Simulation summary

[the study of a defect (r2SCAN, against HSE06's band edges)] ilmenite-type ZnGeO3 in R-3, interstitial Cl: defect formation energy (DFE) with EF at the center of the band gap, under defect-favoring growth conditions = 6.04 eV, interstitial formation energy at mid-gap (elemental reference) = 4.84 eV
[the study of a defect (r2SCAN, against HSE06's band edges)] CaGeO3 perovskite in #62, fluorine interstitial (F_i): defect formation energy (DFE) with EF at the center of the band gap, under defect-favoring growth conditions = 3.88 eV, interstitial formation energy at mid-gap (elemental reference) = 0.46 eV
[the study of a defect (r2SCAN, against HSE06's band edges)] HgCd2O3 in #166, sodium substituting for cadmium (Na_Cd): defect formation energy (DFE) with EF at the center of the band gap, under defect-favoring growth conditions = 1.07 eV
[the study of a defect (r2SCAN, against HSE06's band edges, with one trapped carrier's self-interaction removed)] ZrSn2O6 in #162, silver interstitial (Ag_i): defect formation energy (DFE) with EF at the center of the band gap, under defect-favoring growth conditions = 2.45 eV, interstitial formation energy at mid-gap (elemental reference) = 2.45 eV
[the study of a defect (r2SCAN+rVV10, against HSE06's band edges)] AcH2I in P-3m1, Te on I's site: defect formation energy (DFE) with EF at the center of the band gap, under defect-favoring growth conditions = 2.52 eV
[the study of a defect (r2SCAN, against HSE06's band edges)] SrLaGa3O7 in #35, chlorine interstitial (Cl_i): defect formation energy (DFE) with EF at the center of the band gap, under defect-favoring growth conditions = 1.49 eV, E_f(Cl_i) at EF = E_VBM + Eg/2 with μ_Cl at its elemental value = 0.09 eV
[the study of a defect (r2SCAN, against HSE06's band edges)] Mg2SeS in P-4m2, interstitial Ni: defect formation energy (DFE) with EF at the center of the band gap, under defect-favoring growth conditions = 1.51 eV, interstitial formation energy at mid-gap (elemental reference) = 1.51 eV
[the study of a defect (r2SCAN, against HSE06's band edges)] alpha-Bi2Mo3O12, chromium substituting for bismuth (Cr_Bi): defect formation energy (DFE) with EF at the center of the band gap, under defect-favoring growth conditions = 1.81 eV
[the study of a defect (r2SCAN, against HSE06's band edges, with one trapped carrier's self-interaction removed)] Ca6HfO8 in Fm-3m, Na on Ca's site: defect formation energy (DFE) with EF at the center of the band gap, under defect-favoring growth conditions = -0.43 eV
[the study of a defect (r2SCAN, against HSE06's band edges, with one trapped carrier's self-interaction removed)] Ag2Ga2SeS3 in #5, copper substituting for gallium (Cu_Ga): defect formation energy (DFE) with EF at the center of the band gap, under defect-favoring growth conditions = 0.77 eV, defect formation energy at mid-gap on the lowest-energy site under the most favorable growth conditions = 0.77 eV
[the study of a defect (r2SCAN, against HSE06's band edges)] CaZnSi3O8 in P-1, interstitial Be: defect formation energy (DFE) with EF at the center of the band gap, under defect-favoring growth conditions = 2.04 eV, interstitial formation energy at mid-gap (elemental reference) = -0.66 eV
[the study of a defect (r2SCAN+rVV10, against HSE06's band edges)] Sb2Te3 in #12, fluorine interstitial (F_i): defect formation energy (DFE) with EF at the center of the band gap, under defect-favoring growth conditions = 0.75 eV, interstitial formation energy at mid-gap (elemental reference) = -2.52 eV
[the study of a defect (r2SCAN+rVV10, against HSE06's band edges)] Cu2In2Te3S in #5, nitrogen interstitial (N_i): defect formation energy (DFE) with EF at the center of the band gap, under defect-favoring growth conditions = 3.41 eV, interstitial formation energy at mid-gap (elemental reference) = 2.38 eV
[the study of a defect (r2SCAN, against HSE06's band edges)] BaSr3Ti4O12 in #107, fluorine interstitial (F_i): defect formation energy (DFE) with EF at the center of the band gap, under defect-favoring growth conditions = 2.74 eV, interstitial formation energy at mid-gap (elemental reference) = -0.63 eV
[the study of a defect (r2SCAN, against HSE06's band edges)] Pb8Zr5Ti3O24 in #6, lithium substituting for lead (Li_Pb): defect formation energy (DFE) with EF at the center of the band gap, under defect-favoring growth conditions = 0.47 eV
[the study of a defect (r2SCAN+rVV10, against HSE06's band edges)] CdGa4Sb4S in #160, aluminum interstitial (Al_i): defect formation energy (DFE) with EF at the center of the band gap, under defect-favoring growth conditions = 3.03 eV, interstitial formation energy at mid-gap (elemental reference) = 2.13 eV
[the study of a defect (r2SCAN, against HSE06's band edges, with one trapped carrier's self-interaction removed)] Sr2PtTiO6 in #87, fluorine interstitial (F_i): defect formation energy (DFE) with EF at the center of the band gap, under defect-favoring growth conditions = 3.44 eV, interstitial formation energy at mid-gap (elemental reference) = -0.21 eV
[the study of a defect (r2SCAN, against HSE06's band edges, with one trapped carrier's self-interaction removed)] tetragonal SiS2, indium substituting for silicon (In_Si): defect formation energy (DFE) with EF at the center of the band gap, under defect-favoring growth conditions = 0.32 eV
[the study of a defect (r2SCAN, against HSE06's band edges, with one trapped carrier's self-interaction removed)] NaCl-type MgSe, silver substituting for magnesium (Ag_Mg): defect formation energy (DFE) with EF at the center of the band gap, under defect-favoring growth conditions = 0.21 eV
[the study of a defect (r2SCAN, against HSE06's band edges)] pseudowollastonite-type SrGeO3 in #15, iron interstitial (Fe_i): defect formation energy (DFE) with EF at the center of the band gap, under defect-favoring growth conditions = 0.61 eV, interstitial formation energy at mid-gap (elemental reference) = 0.58 eV
[the study of a defect (r2SCAN, against HSE06's band edges, with one trapped carrier's self-interaction removed)] MgGaAlO4 in #91, lithium substituting for magnesium (Li_Mg): defect formation energy (DFE) with EF at the center of the band gap, under defect-favoring growth conditions = 0.48 eV
[the study of a defect (r2SCAN, against HSE06's band edges)] Cu2ZnSnS4 in #121, silicon interstitial (Si_i): defect formation energy (DFE) with EF at the center of the band gap, under defect-favoring growth conditions = 3.96 eV, interstitial formation energy at mid-gap (elemental reference) = 3.00 eV
[the study of a defect (r2SCAN, against HSE06's band edges)] CuHg2BSe4 in #82, zinc interstitial (Zn_i): defect formation energy (DFE) with EF at the center of the band gap, under defect-favoring growth conditions = 1.60 eV, interstitial formation energy at mid-gap (elemental reference) = 0.21 eV
[the study of a defect (r2SCAN, against HSE06's band edges)] PdSe in P42/mbc, interstitial C: defect formation energy (DFE) with EF at the center of the band gap, under defect-favoring growth conditions = 3.39 eV, interstitial formation energy at mid-gap (elemental reference) = 3.39 eV